Computed values

Q: What does DFT-r2SCAN give for P substituting for Al at the Σ5 (310)[001] symmetric tilt grain boundary in θ-CuAl2 (1.1 at/nm² of solute) (remark: may include another fault beside the boundary)?
A: The minimum P-Al distance is 2.41 Å, the Q_Bader of solute P is -2.08 e and the segregation-induced normal expansion of the grain boundary, relative to the undecorated boundary is 0.01 Å.